Calculated properties

- chalcopyrite cadmium silicon arsenide: G0W0 from r2SCAN, before the exciton computed band gap by G0W0, before the exciton 1.49 eV
- monoclinic YSc3O6 in P2_1/m: G0W0 from r2SCAN, before the exciton computed band gap by G0W0, before the exciton 4.91 eV
- tetragonal Sr2RhTaO6 in I4/m: G0W0 from r2SCAN, before the exciton computed band gap by G0W0, before the exciton 3.03 eV
- monoclinic Er(OH)Se in P2_1/m: G0W0 from r2SCAN, before the exciton (remark: 4f levels left out) computed band gap by G0W0, before the exciton 3.88 eV
- alpha-NaFeO2-type SrHfN2 in R-3m: G0W0 from r2SCAN, before the exciton computed band gap by G0W0, before the exciton 1.16 eV
- monoclinic gallium oxide: G0W0 from r2SCAN, before the exciton computed band gap by G0W0, before the exciton 4.83 eV
- cubic aluminum nitride in F-43m: G0W0 from r2SCAN, before the exciton computed band gap by G0W0, before the exciton 5.35 eV
- calcio-olivine (dicalcium silicate): G0W0 from r2SCAN, before the exciton computed band gap by G0W0, before the exciton 7.23 eV
- Ca4ZnO5 in I4: G0W0 from r2SCAN, before the exciton computed band gap by G0W0, before the exciton 5.47 eV
- Mg3ZnO4 in Cm: G0W0 from r2SCAN, before the exciton computed band gap by G0W0, before the exciton 5.38 eV
- Bi6MoO12 in R-3: G0W0 from r2SCAN, before the exciton computed band gap by G0W0, before the exciton 2.75 eV
- monoclinic CdSiAsP in Cc: G0W0 from r2SCAN, before the exciton computed band gap by G0W0, before the exciton 1.92 eV
- LiInSiO4 in Pnma: G0W0 from r2SCAN, before the exciton computed band gap by G0W0, before the exciton 6.17 eV
- Ce2Nd2O7 in Fd-3m: G0W0 from r2SCAN, before the exciton (remark: 4f levels left out) computed band gap by G0W0, before the exciton 3.87 eV
- calcium ferrite-type strontium indate: G0W0 from r2SCAN, before the exciton computed band gap by G0W0, before the exciton 3.92 eV
- monoclinic Sc2Ti3O9 in C2/m: G0W0 from r2SCAN, before the exciton computed band gap by G0W0, before the exciton 3.18 eV